{"compound": "[Mn(NH3)5(H2O)]²⁺ in aqueous solution", "system": "octahedral structure, 2S + 1 = 6", "method": "ωB97M-V/SMD//B3LYP-D4 with no outer waters", "lowest Wiberg bond order from Mn to ammonia": 0.17, "highest Wiberg bond order from Mn to ammonia": 0.18, "Wiberg bond order from Mn to water": 0.11}